We ran HSE06 on r²SCAN geometries on the single Shockley stacking fault (2,4) on (0001) in SiC (space group P63mc) (6H polytype, Zhdanov numbers counted towards the Si face) and found that its fault energy per unit area is 2.0 mJ/m².
We ran r²SCAN on the (001) stacking fault in TiSi$_2$ (space group Fddd, no. 70) (with a shift of 1/4[110], axes b < a < c) (remark: this method missed its lab check) and found that its fault energy per unit area is 186 mJ/m².
We ran PBEsol on r²SCAN geometries on the antiphase boundary on (112) in RuSi (space group Pm-3m) (with a shift of 1/2[11-1], after sliding sideways from the ideal structure) (remark: the same calculation in r2SCAN missed its lab check) and found that its fault energy per unit area is 1006 mJ/m².
When the I1 stacking fault on (0001) in InN (space group P63mc) (with 10×10²⁰ free electrons per cm³) is calculated with r²SCAN (remark: not checked against measurements), the fault energy per unit area is 35.2 mJ/m².
We ran HSE06 on r²SCAN geometries on the intrinsic stacking fault on (111) in a random diamond-cubic Ge0.833Sn0.167 alloy (without segregation) (remark: the same calculation in r2SCAN missed its lab check; the cell has little or no gap) and found that its stacking fault energy (SFE) is 61.5 mJ/m².
When the shifted (110) antiphase boundary in AlP (space group F-43m, no. 216) (after sliding sideways from the ideal structure) is calculated with LDA on r²SCAN geometries (remark: not checked against measurements), the fault energy per unit area is 683 mJ/m².
When the antiphase boundary on (110) in IrAl (space group Pm-3m) (with a shift of 1/2[1-11], after sliding sideways from the ideal structure, under 3% tensile strain along the plane's normal, counting the work against that constant stress) is calculated with PBEsol on r²SCAN geometries (remark: the same calculation in r2SCAN missed its lab check), the fault energy per unit area is 304 mJ/m².
We ran HSE06 on r²SCAN geometries on the antiphase boundary on (110) in AlSb (space group F-43m) (after sliding sideways from the ideal structure, with 2×10²⁰ free electrons per cm³) (remark: not checked against measurements; the cell has little or no gap) and found that its fault energy per unit area is 425 mJ/m².
When the extrinsic stacking fault (ESF) on (111) in InSb (space group F-43m, no. 216) is calculated with r²SCAN (remark: not checked against measurements), the fault energy per unit area is 33.8 mJ/m² and the unrelaxed fault energy is 34.6 mJ/m².
We ran RPBE on r²SCAN geometries on the twin lamella with a thickness of 3d (d = interplanar spacing) on (111) in Ru (space group Fm-3m, no. 225) (both faces together) (remark: not checked against measurements) and found that its fault energy per unit area is -482 mJ/m².
When the antiphase domain boundary on (110) in BN (space group F-43m, no. 216) (after sliding sideways from the ideal structure, under 2% compressive biaxial strain in the plane) is calculated with PBEsol on r²SCAN geometries (remark: not checked against measurements), the fault energy per unit area is 6152 mJ/m².
When the antiphase domain boundary on (110) in GaAs (space group F-43m, no. 216) (after sliding sideways from the ideal structure, under 2% compressive biaxial strain in the plane) is calculated with HSE06 on r²SCAN geometries (remark: not checked against measurements), the fault energy per unit area is 528 mJ/m².
We ran RPBE on r²SCAN geometries on the antiphase domain boundary on (001) in Pt$_3$Ti (space group Pm-3m, no. 221) (with a shift of 1/2[110]) (remark: the same calculation in r2SCAN missed its lab check) and found that its fault energy per unit area is -17.9 mJ/m².
When the intrinsic-type stacking fault on the (111) plane of AlAs (space group F-43m, no. 216) (with 2×10²⁰ free electrons per cm³) is calculated with r²SCAN (remark: not checked against measurements), the fault energy per unit area is 32.5 mJ/m².
We ran PBEsol on r²SCAN geometries on the I$_1$ stacking fault on (0001) in ZnO (space group P6$_3$mc, no. 186) (with 2×10²⁰ free electrons per cm³) (remark: not checked against measurements) and found that its fault energy per unit area is 25.6 mJ/m².
When the superlattice intrinsic stacking fault on (111) in Cu3Au (space group Pm-3m) (with a shift of 1/3[-1-12], under 2% tensile biaxial strain in the plane) is calculated with RPBE on r²SCAN geometries (remark: the same calculation in r2SCAN missed its lab check), the fault energy per unit area is 61.8 mJ/m².
When the cation-centered coherent twin boundary (CTB) on (111) in ZrC (space group Fm-3m, no. 225) is calculated with r²SCAN (remark: not checked against measurements), the fault energy per unit area is 778 mJ/m².
We ran r²SCAN on the twin lamella three spacings thick on (111) in CdS (space group F-43m) (both faces together) (remark: not checked against measurements) and found that its fault energy per unit area is -11.6 mJ/m² and its unrelaxed fault energy is -11.6 mJ/m².
We ran PBEsol on r²SCAN geometries on the intrinsic stacking fault on (111) in Pd (space group Fm-3m) (under 2% tensile biaxial strain in the plane) (remark: not checked against measurements) and found that its fault energy per unit area is 184 mJ/m².
We ran LDA on r²SCAN geometries on the coherent (111) twin boundary in Rh (space group Fm-3m, no. 225) (under 2% compressive biaxial strain in the plane) (remark: not checked against measurements) and found that its fault energy per unit area is 121 mJ/m².
We ran HSE06 on r²SCAN geometries on the anion-plane coherent twin interface on (111) in ScN (space group Fm-3m, no. 225) (remark: not checked against measurements) and found that its fault energy per unit area is 1334 mJ/m².
When the intrinsic-type stacking fault on the (111) plane of ZnS (space group F-43m, no. 216) (under 2% compressive biaxial strain in the plane) is calculated with LDA on r²SCAN geometries (remark: not checked against measurements), the fault energy per unit area is 7.8 mJ/m².
We ran r²SCAN on the coherent twin boundary through the cations on (111) in TiC (space group Fm-3m) (remark: not checked against measurements) and found that its fault energy per unit area is 998 mJ/m².
We ran PBEsol on r²SCAN geometries on the coherent twin boundary on (10-11) in Cd (space group P63/mmc) (after sliding sideways from the ideal structure) (remark: not checked against measurements; the crystal is soft or unstable, so it depends on the cell's height) and found that its fault energy per unit area is 121 mJ/m².
When the (0001) I2 intrinsic stacking fault in AlN (space group P6$_3$mc, no. 186) (under 2% compressive biaxial strain in the plane) is calculated with LDA on r²SCAN geometries (remark: not checked against measurements), the fault energy per unit area is 144 mJ/m².
We ran LDA on r²SCAN geometries on the intrinsic-type stacking fault on the (111) plane of Ge (space group Fd-3m, no. 227) and found that its fault energy per unit area is 72.4 mJ/m².
When the coherent (111) twin boundary in ZnTe (space group F-43m, no. 216) (a rotation twin, under 2% compressive biaxial strain in the plane) is calculated with HSE06 on r²SCAN geometries (remark: not checked against measurements), the fault energy per unit area is 5.7 mJ/m².
We ran LDA on r²SCAN geometries on the antiphase domain boundary on (110) in CoAl (space group Pm-3m, no. 221) (with a shift of 1/2[1-11], after sliding sideways from the ideal structure, under 3% compressive strain along the plane's normal, counting the work against that constant stress) (remark: the same calculation in r2SCAN missed its lab check) and found that its fault energy per unit area is 1349 mJ/m².
When the coherent (111) twin boundary in InP (space group F-43m, no. 216) (a rotation twin, with 10×10²⁰ free holes per cm³) is calculated with PBEsol on r²SCAN geometries (remark: not checked against measurements), the fault energy per unit area is 9.5 mJ/m².
When the cubic stacking band of 4 layers on (0001) in Hf (space group P6$_3$/mmc, no. 194) (both faces together) is calculated with r²SCAN (remark: not checked against measurements), the fault energy per unit area is 665 mJ/m² and the unrelaxed fault energy is 693 mJ/m².
We ran LDA on r²SCAN geometries on the I$_1$ stacking fault on (0001) in Zr (space group P6$_3$/mmc, no. 194) (under 2% tensile biaxial strain in the plane) (remark: not checked against measurements) and found that its fault energy per unit area is 160 mJ/m².
When the (11-20) inversion domain boundary with the IDB* structure in GaN (space group P6$_3$mc, no. 186) is calculated with LDA on r²SCAN geometries (remark: not checked against measurements), the fault energy per unit area is 408 mJ/m².